Calculated properties

amorphous oxide of Ga and Zn in the atomic ratio 5:1, O atom (bonded to 4 Ga at 1.88 to 2.21 Å), melt-quench model no. 5, without defects
functional: LAK on r2SCAN geometries
remark: such values missed their lab check; a learned potential made the glass
quadrupole coupling C_Q of ¹⁷O: 2.72 MHz

amorphous In-Ga-Zn-O (In:Ga:Zn = 1:4:1), O atom (bonded to 1 In, 1 Ga and 1 Zn; 3.41 Å from the defect) at an O vacancy (charge 0; the missing O was bonded to 2 Ga and 1 Zn; nearest metals Ga at 1.6 Å, Zn at 1.7 Å, Ga at 2.2 Å, Ga at 2.6 Å and In at 3.3 Å)
functional: HSE06 on r2SCAN geometries
remark: such values missed their lab check; a learned potential made the glass
quadrupole coupling C_Q of ¹⁷O: -4.13 MHz

amorphous oxide of In and Ga in the atomic ratio 1:5, O atom (bonded to 4 Ga; 3.28 Å from the defect) at interstitial H (charge -1; as H on metal; nearest metals Ga at 1.9 Å, In at 1.9 Å, Ga at 3.0 Å, Ga at 3.2 Å and Ga at 3.5 Å)
functional: HSE06 on r2SCAN geometries
remark: such values missed their lab check; a learned potential made the glass; usually not the lowest form at this charge; the sign means little, as η is near 1
quadrupole coupling C_Q of ¹⁷O: 3.35 MHz

amorphous oxide of In and Ga in the atomic ratio 1:2, O atom (bonded to 1 In and 2 Ga; 2.68 Å from the defect) at an O vacancy holding one H (charge +1; as H on metal; the missing O was bonded to 1 In and 2 Ga; nearest metals Ga at 1.7 Å, In at 2.0 Å, Ga at 2.6 Å, Ga at 3.3 Å and In at 3.4 Å)
functional: HSE06 on r2SCAN geometries
remark: such values missed their lab check; a learned potential made the glass
quadrupole coupling C_Q of ¹⁷O: 5.20 MHz

amorphous oxide of In and Ga in the atomic ratio 2:1, O atom (bonded to 2 In and 1 Ga; 2.84 Å from the defect) at interstitial H (charge -1; as a hydroxyl; nearest metals In at 2.5 Å, In at 2.7 Å, In at 2.7 Å, In at 2.7 Å and In at 2.8 Å)
functional: LAK on r2SCAN geometries
remark: such values missed their lab check; a learned potential made the glass; metals trap two of the electrons, and in HSE06 such forms are almost never as stable as charge +1; includes a lasting rearrangement of the glass
quadrupole coupling C_Q of ¹⁷O: 4.64 MHz